Computed values

Cs2Sn2Br3I3 [Pmmm, #47]; DFT (LDA); formation energy -1.34 eV per atom
WN [P63mc, #186]; PET-MAD-S 1.6 (machine-learned potential); formation energy -0.16 eV per atom; vs measured: WN (δ, WC-type, P-6m2): formation enthalpy = -24.5 kJ/mol (298 K)
Sr3Co2O5Cl2 [I4/mmm, #139]; revTPSS (remark: doubtful: it includes the strain energy of another functional's geometry); formation energy -2.00 eV per atom
SnCdO2 [Cm, #8]; DFT (LDA); formation energy -1.13 eV per atom
Hf3ZrS5Se3 [Pm, #6]; DFT (LDA); formation energy -1.69 eV per atom
MgZnZr4O10 [Amm2, #38]; DFT-PBE; formation energy -3.04 eV per atom
ZrSeTe [R3m]; rev-vdW-DF2; formation energy -1.00 eV per atom
Si4Sn3Ge [P-43m, #215]; DFT-PBEsol; formation energy 0.13 eV per atom